When ordered Ba1.5Sr0.5OI2 in Cm ([010] axis strained by -3.6%, remaining dimensions unchanged) is calculated with HSE06@PBE, the theoretical smallest direct gap is 4.473 eV.
When ordered Si0.5Ge0.5 in Pmma (P = 6 GPa) is calculated with DFT (PBEsol), the theoretical band gap is 0.15 eV. As measured, Si0.5Ge0.5 (alloy, amorphous) has an optical gap of 1.45 eV (film, hydrogenated a-Si,Ge:H, about 50 at.% Ge, glow discharge, Tauc plot).